formula  system  functional  remark  core-level C 1s binding-energy shift (relative to C bonded to 3 H and N in gaseous Hf(NEtMe)4, a mean over 4 such atoms) [eV]
OH-terminated amorphous SiO2 (4.1 OH nm⁻²)  C atom (in C3H9HfNO; bonded to 3 H and N) of the adsorbed product of the step (O)2Hf(NEtMe)2* + H2O → (O)2Hf(NEtMe)(OH)* + HNEtMe (earlier: Hf(NEtMe)4 binds at O-H and loses NEtMe as HNEtMe, then the grafted group loses NEtMe as HNEtMe to another O-H), surface coverage 0.69 nm⁻²  HSE06 ΔSCF on r2SCAN+rVV10 geometries  not checked against measurements; one small patch, and a learned potential made the glass; the surface is metastable, as it has a lower form; the product may have lower forms  0.16